With DFT (PBEsol), we obtain for a neutral H interstitial in MgCdZnSe3 (Imm2) (30-atom cell) a net spin moment of the cell of 1 μB and a largest spin moment on one atom of 0.406 μB.